DFT results

1. Al<sub>6</sub>SbPAs<sub>4</sub> (No. 8): HSE03 (remark: doubtful: it includes the strain energy of another functional's geometry) energy of mixing ΔE<sub>mix</sub> (reference states: Al<sub>3</sub>PAs<sub>2</sub> and Al<sub>3</sub>SbAs<sub>2</sub>, both in space group Imm2) 9.802 meV atom⁻¹